Formula & Space group & Case & Functional & Remark & Result & measured \\
\hline
GeSi$_{3}$ (110) surface & Pmma, no. 51 & H-passivated thin film, t = 4.1 Å & SCAN & - & electron affinity 3.0 eV & - \\
YAlO3 & R-3c & (11-20) surface, 10.6 Å film & WC & - & E$_{vac}$ − E$_{VBM}$ 6.5 eV & - \\
SnSi$_{3}$ (110) surface & C2/m, no. 12 & H-passivated thin film, t = 7.7 Å & r²SCAN & - & E$_{vac}$ − E$_{VBM}$ 5.1 eV & - \\
SnWS2TeSe & P3m1 & neutral Se vacancy, 24-atom cell & rVV10 & - & density of states N(E) averaged over approximately E$_{F}$ ± 0.4 eV 0.289 states/eV per atom & - \\
siderite (FeCO$_{3}$) & - & N at the O position, N doping level: 16.7% & GGA-PBE & doubtful & density of states N(E) averaged over approximately E$_{F}$ ± 0.4 eV 0.551 states/eV per atom; spin polarization around the Fermi energy -62.39 % & - \\
C14 Mg$_{2}$Ca & - & - & r²SCAN & - & density 1.737 g/cm^3; mean nearest-neighbour distance 3.254 Å; shortest interatomic distance d$_{min}$ 3.090 Å & - \\
MoWTa$_{2}$S$_{8}$ & Pmm2, no. 25 & neutral S-site vacancy (next to 1 Mo and 2 Ta), 24-atom cell, chemical potentials of the pure elements & optB88-vdW & - & formation energy 3.4 eV & - \\
TaTiSi$_{4}$ & C2, no. 5 & Sb at the Si position (site 1 of 4), substituted fraction x = 1/20 & SevenNet-l3i5 (machine-learned potential) & - & substitutional energy 1.2 eV & - \\
Mn$_{2}$Hf & P6$_{3}$/mmc, no. 194 & - & GGA-PBEsol & - & magnetization M 0.2 μB/atom & - \\
Al$_{2}$NiCo & P4/mmm, no. 123 & - & GGA-PBEsol & - & V/N 11 Å3/atom & - \\
SnCoCu$_{2}$S$_{4}$ & I$\bar{4}$2m, no. 121 & - & HSE03 & - & calculated largest gap near E$_{F}$ 1.311 eV; calculated E$_{gap}$ (HOMO-LUMO) 1.311 eV; highest spin moment of any atom 2.449 Bohr magnetons & - \\
YCs & - & (10$\bar{1}$0) slab, thickness ~8 Å, Na replacing the outermost Cs atoms & LDA & - & workfunction 2.3 eV & - \\
IrO$_{2}$ & - & (001) slab, film thickness ~10 Å & GGA-PBEsol & - & a-axis length 4.479 Å; mean nearest-neighbour distance 1.919 Å & - \\
hcp Pd & P63/mmc & (10-10) surface, 19.2 Å film & revPBE & - & calculated band gap E$_{g}$ 0.0 eV & bulk Pd (Fm-3m): band gap 0 eV (a metal, no gap) \\
GeBiSbSe$_{4}$ & R3m, no. 160 & 2D sheet, 1-layer & HSE & - & calculated smallest direct gap 0.688 eV & - \\
rutile MgF$_{2}$ (101) surface & - & film thickness 10.3 Å & r²SCAN & - & electron affinity 1.7 eV & - \\
MoS$_{2}$ & - & neutral Mo-site vacancy in a sheet, 36-atom simulation cell, biaxially strained in-plane by +1.5% & HSE06@PBE & doubtful & calculated largest gap near E$_{F}$ 0.833 eV & - \\
Cu2Al3 & R-3m & (10-11) surface, 7.3 Å film & r²SCAN & doubtful: it includes the strain energy of another functional's geometry & specific surface energy 1.2 J/m^2 & - \\
YScAlN3 & P1 & neutral Y vacancy (site 2 of 2), 24-atom cell, from the pure elements & LDA & doubtful: it includes the strain energy of another functional's geometry & formation energy 9.2 eV & - \\
aragonite-type SrCO$_{3}$ (001) surface & - & film thickness 12.7 Å & PBE+D3 & - & electron affinity 0.6 eV & - \\
InAs & - & (110) slab, thickness ~9 Å, N replacing the outermost As atoms & GGA-PBE & - & calculated smallest direct gap 0.167 eV & - \\
Zr$_{3}$Ge$_{3}$N$_{8}$ & R3, no. 146 & Sb at the Zr position, substituted fraction x = 1/6 & PET-OMat-S (machine-learned potential) & - & substitutional energy 5.3 eV & - \\
PtSe$_{2}$O$_{5}$ & C2/c, no. 15 & - & PW91 & doubtful: it includes the strain energy of another functional's geometry & ΔH$_{f}$ -0.6 eV atom⁻¹ & - \\
BiCuOTe & P4/nmm, no. 129 & - & GGA-PBEsol & - & a-axis length 3.997 Å; lattice constant c 9.524 Å; density 9.082 g/cm^3; mean nearest-neighbour distance 2.484 Å; shortest interatomic distance d$_{min}$ 2.343 Å & a = 4.038, c = 9.518 Å (tetragonal layered, XRD refinement) \\
Ag$_{3}$Ni (111) surface & Pm$\bar{3}$m, no. 221 & film thickness 9.2 Å & GGA-PBE & doubtful & density of states N(E) averaged over approximately E$_{F}$ ± 0.2 eV 0.643 states/eV per atom & - \\
Al$_{2}$CuNi (110) surface & P4/mmm, no. 123 & film thickness 4.1 Å & PET-OMat-S (machine-learned potential) & - & specific surface energy 1.3 J/m^2 & - \\
Al$_{2}$InSc$_{3}$N$_{6}$ & P3m1, no. 156 & neutral Al-site vacancy (site 2 of 2), 48-atom cell, chemical potentials of the pure elements & GGA-PBE & doubtful: it includes the strain energy of another functional's geometry & formation energy 6.9 eV & - \\
AlTaCSi & R3m, no. 160 & Ag at the Al position, Ag doping level: 25% & GGA-PBE & - & density of states N(E) averaged over approximately E$_{F}$ ± 0.4 eV 0.290 states/eV per atom & - \\
SnSi$_{4}$C$_{5}$ & P3m1, no. 156 & In at the Sn position, substituted fraction x = 1/4 & r²SCAN & - & a-axis length 3.164 Å; lattice constant c 13.15 Å; avg. dopant–NN distance (4 neighbors) 2.132 Å; change in average atomic volume -0.187 % & - \\
1T-Nb$_{2}$CS$_{2}$ & P$\bar{3}$m1, no. 164 & 2D sheet, layer count 2 & LDA & - & density of states N(E) averaged over approximately E$_{F}$ ± 0.2 eV 0.282 states/eV per atom & - \\
AgW$_{2}$ (001) surface & Fmmm, no. 69 & film thickness 20.8 Å & r²SCAN & - & mean nearest-neighbour distance 2.714 Å; separation of the film's two opposite outermost atomic planes 18.81 Å; shortest interatomic distance d$_{min}$ 2.714 Å & - \\
PdTiSi$_{2}$ (100) surface & Pmn2$_{1}$, no. 31 & film thickness 5.9 Å & GGA-PBE & - & density of states N(E) averaged over approximately E$_{F}$ ± 0.2 eV 0.661 states/eV per atom & - \\